Simulation summary

Calculations on B_{O} in hexagonal zirconium(II) oxide (substitution level 1/18) with HSE06 hybrid DFT yield a D(E) averaged from about 0.4 eV below to about 0.4 eV above EF of 0.137 states/eV per atom.
Calculations on Nb_{Mo} (site 1 of 2) in Mo2TiWS8 in P3m1 (substitution level 1/6) with r²SCAN+D3(BJ) yield a D(E) averaged from about 0.4 eV below to about 0.4 eV above EF of 0.214 states/eV per atom.
Calculations on Cu4RhTi in F-43m with DFT-LDA yield a D(E) averaged from about 0.4 eV below to about 0.4 eV above EF of 0.644 states/eV per atom.
With r2SCAN meta-GGA, we obtain for Co2InAg3Cu4 in Amm2 a D(E) averaged from about 0.4 eV below to about 0.4 eV above EF of 0.417 states/eV per atom, a near-EF spin polarization of -29.85 % and a maximum local spin moment of 1.832 μB.